GaAlBN₃ [Pm, #6] was studied in PBEsol, where its energy of mixing ΔE_mix (reference states: AlB₂N₃ and AlGa₂N₃, both in space group P3m1) equals 91.67 meV per atom.